First-principles data

orthorhombic In6Mg6Ba in Immm / DFT-r2SCAN / stiffness coefficient c11: 66.3 GPa / stiffness coefficient c12: 21.3 GPa / stiffness coefficient c13: 27.8 GPa / stiffness coefficient c22: 103 GPa / stiffness coefficient c23: 19.9 GPa / stiffness coefficient c33: 69.0 GPa